## La8Au6LiCu (Fmm2)
GGA-PBEsol results
E_f: -0.58 eV per atom